First-principles data

We ran r²SCAN on ZnNi6Ge (space group #123) and found that its total magnetic moment per atom is 0.23 μB per atom. When RuYKH6 (space group #216) is calculated with DD-r2SCANH, the theoretical largest spacing between adjacent energy levels near the Fermi level is 4.348 eV and the theoretical E_LUMO − E_HOMO is 4.348 eV.